Calculated properties

| compound | case | functional | remark | ¹⁷⁷Hf isotropic hyperfine parameter a_iso [MHz] | ¹⁷⁷Hf anisotropic hyperfine parameter b (A∥ = a + 2b) [MHz] |
|---|---|---|---|---|---|
| monoclinic HfO2 | S dopant on an O site (S_O), charge +1, spin 1/2, on the O site with 3 Hf at a mean 2.08 Å, about C1 symmetry, nucleus: Hf with 6 O at 2.06 to 2.17 Å and 1 S at 2.44 Å, 2.44 Å from the atom with the most spin | PBEsol on HSE06 geometries | this charge is never the stable one; the isotropic part lacks core polarization | -10.3 | -0.51 |